Simulation summary

CsAgCdSe2 (I-4m2) by MS-PBEl -> conduction-band effective mass 0.21 mₑ